compound & space group & theory & result \\
\hline
hexagonal SrGaSi & P-6m2 & r2SCAN & lattice constant a 4.179 Å; lattice constant c 4.735 Å; density 4.300 g/cm³; mean distance to the nearest neighbour 2.735 Å \\
cubic Ca$_{2}$AuBi & Fm-3m & HSE06 & lattice constant a 7.610 Å; density 7.326 g/cm³; mean distance to the nearest neighbour 3.295 Å; shortest distance from Au to its first shell of neighbours 3.295 Å; longest distance from Au to its first shell of neighbours 3.295 Å \\